When electrons in Mg2ZnO3 (P-3m1) is calculated with HSE06 with spin–orbit coupling, the S at carrier concentration 1e+18 cm⁻³ and T = 600 K is -442 uV/K, the S at carrier concentration 1e+19 cm⁻³ and T = 600 K is -249 uV/K and the S at carrier concentration 1e+20 cm⁻³ and T = 600 K is -90 uV/K.
We ran r²SCAN with spin–orbit coupling on holes in Sr2MgB2O6 (C2/m, No. 12) and found that its S at carrier concentration 1e+18 cm⁻³ and T = 600 K is 737 uV/K, its S at carrier concentration 1e+19 cm⁻³ and T = 600 K is 538 uV/K, its S at carrier concentration 1e+20 cm⁻³ and T = 600 K is 341 uV/K and its S at carrier concentration 1e+21 cm⁻³ and T = 600 K is 154 uV/K.